- Ga2PAs (space group Cm, #8): AM05 formation energy -0.37 eV per atom
- SnHfPb2O6 (space group P4/mmm, #123): DFT (PBE) formation energy -1.99 eV per atom
- AlIn5N6 (space group P31m): SevenNet-l3i5 (machine-learned potential) formation energy -0.18 eV per atom
- Fe4O3S3 (space group R32): TPSS (remark: not the ground state; doubtful: it includes the strain energy of another functional's geometry) formation energy -0.63 eV per atom